Calculated properties

* a free-standing (100) film of 8 cation layers cut from tetragonal (P42/nmc) HfO2, indexed on a 3.6 × 3.6 × 5.2 Å cell, with 4 H2O taken up on each face per 37 Å² cell: r2SCAN+rVV10 (remark: not checked against measurements; it may have no barrier to the lower form; some molecules are loosely bound and turn easily; sensitive to the arrangement of H; only metastable) interlayer relaxation between cation layers 2 and 3 relative to the bulk (numbered from the surface with the higher vacuum level) 6.5 %, interlayer relaxation between cation layers 4 and 5 relative to the bulk (numbered from the surface with the higher vacuum level) 3.3 %, interlayer relaxation between cation layers 5 and 6 relative to the bulk (numbered from the surface with the higher vacuum level) -3.3 %, interlayer relaxation between cation layers 6 and 7 relative to the bulk (numbered from the surface with the higher vacuum level) 7.7 %